the third transition state in the aqueous cleavage of the Sc-O bond of ScF2(H2O)-OSc(OH)2(H2O) (a cluster model of Sc2O3) by HF2⁻, 3 further explicit waters, etchant at 1 mol/L, a path on which the metal first binds the new group; at this point: 2 H transfers / ωB97M-V/SMD//B3LYP-D4 / Wiberg bond order between the central Sc and the leaving O: 0.21 / IAO charge on the central Sc atom: 1.44 e / IAO charge q(O) of the leaving atom: -0.71 e